Q: What does PBE0-D3(BJ)/SMD//B3LYP-D4 with no outer waters give for the aqueous conversion of [SiO2(C6H5O3)(OH)]²⁻ (tetrahedral, singlet, ligand bound by 1 phenolic O) to [Si(C6H5O3)(OH)5]²⁻ (octahedral, singlet, ligand bound by 1 phenolic O) (balanced by liquid water; ligand, in any protonation state: maltolate) (remark: not checked against measurements)?
A: The standard Gibbs energy change at 25 °C is 28.7 kJ/mol.

Task: estimate the ωB97M-V/SMD//B3LYP-D4 with no outer waters result for the aqueous conversion of [Fe(C4H4O6)(OH)(H2O)3]⁻ (distorted trigonal bipyramidal, quintet, ligand bound by 1 carboxyl O, protonated at alcohol O ×2) to [Fe(C4H4O6)(OH)(H2O)2]⁻ (octahedral, quintet, ligand bound by 2 alcohol OH and 1 carboxyl O, protonated at coordinated alcohol O ×2) (balanced by liquid water; ligand, in any protonation state: L-tartrate) (remark: not checked against measurements).
Answer: standard Gibbs energy change at 25 °C -1.8 kJ/mol

Q: What does PBE0-D3(BJ)/SMD//B3LYP-D4 with no outer waters give for the aqueous conversion of [Ba(H2PO4)(H2O)8]⁺ (capped square antiprismatic, singlet, ligand bound by 1 phosphoryl O, protonated at phosphoryl O ×2) to [Ba(H2PO4)(H2O)6]⁺ (square antiprismatic, singlet, ligand bound by 1 phosphoryl O and 1 phosphoryl OH, protonated at coordinated phosphoryl O and phosphoryl O) (balanced by liquid water; ligand, in any protonation state: phosphate) (remark: not checked against measurements)?
A: The standard Gibbs energy change at 25 °C is -16.1 kJ/mol.

Q: What does r2SCAN-D4/SMD//B3LYP-D4 with no outer waters give for the aqueous conversion of [MoO2(C2HO4)2(H2O)] (distorted octahedral, singlet, ligand bound by 3 carboxyl O, protonated at carboxyl O ×2) to [MoO2(C2HO4)2] (octahedral, singlet, ligand bound by 4 carboxyl O, protonated at carboxyl O ×2) (balanced by liquid water; ligand, in any protonation state: oxalate) (remark: not checked against measurements)?
A: The standard Gibbs energy change at 25 °C is -9.8 kJ/mol.